First-principles data

RPBE-D3//r2SCAN+rVV10 gives SiMe3(NMe2) adsorbed on bare α-quartz SiO2(0001), closed by siloxane bridges (0.70 intact molecules per nm²) (remark: not checked against measurements) an E_ads (negative for stable adsorption) of -0.54 eV. r2SCAN+rVV10 predicts that EtNH2 adsorbed on fluorinated α-Al2O3(0001), with 15.3 bridging F per nm² (coverage 0.73 per nm², intact) (remark: not checked against measurements) has an E_ads (negative for stable adsorption) of -0.32 eV. ωB97M-V//r2SCAN+rVV10 predicts that SiH3(NiPr2) on mono-Cl-terminated Si(100)-(2×1), both dimer atoms carrying one Cl each (0.85 intact molecules per nm²) (remark: not checked against measurements) has an E_ads (negative for stable adsorption) of -0.49 eV. ωB97M-V//r2SCAN+rVV10 gives ZrCl4/hydroxylated m-HfO2(-111), OH density 2.3 nm⁻² terminal and 2.3 nm⁻² bridging (0.76 intact molecules per nm²) (remark: not checked against measurements; at best metastable, as a reacted form is lower in r2SCAN+rVV10; a bond of the surface opens) an E_ads (negative for stable adsorption) of -3.22 eV.